amorphous Al2O3 with 7.2 OH/nm², Mo(CO)6 adsorbed on a full inhibitor layer of ethanol (bound by EtOH + OH* → C2H5O* + H2O; 5.4 per nm²), less one molecule per cell,, 1.11 nm² supercell, gas pressure 10 Pa by transition-state theory on ωB97M-V//r2SCAN+rVV10 (remark: not checked against measurements; one patch of a glass that a learned potential made; the slab has a lower form; with estimated vibrations) -> log10 of the equilibrium fractional coverage by the intact molecule, ignoring reactions (250 °C) -6.4
IrAl in Pm-3m, No. 221, freestanding 1.91-nm-thick (110)-oriented thin film, thickness 9 ML, temperature 300 K, current direction [001] by RPBE on rescaled r2SCAN geometries (remark: not checked against measurements) -> ballistic conductance per width 11.9 G₀/nm, ballistic conductance per cross-sectional area 0.478 ×10¹⁵ S/m², ratio to the bulk's ballistic conductance per area 1.39, ratio to the bulk's conductivity (at the same constant relaxation time) 1.16
gas-phase reaction Co(CO)2(NO)(py) → Co(CO)2(NO) + pyridine, py: pyridine by a collision-limit estimate on PBE0-D3(BJ) (remark: not checked against measurements) -> log10 of an upper bound on the high-pressure rate constant in s⁻¹ (200 °C) 6.8, log10 of an upper bound on the high-pressure rate constant in s⁻¹ (300 °C) 9.0, log10 of an upper bound on the high-pressure rate constant in s⁻¹ (400 °C) 10.5
isolated neutral La–Au diatomic system, lowest state found, head-on (180° c.m. scattering), c.m. energies by scalar-relativistic CCSD(T) (remark: not checked against measurements) -> distance of closest approach (at 1000 eV) 0.780 Å, distance of closest approach (at 3000 eV) 0.576 Å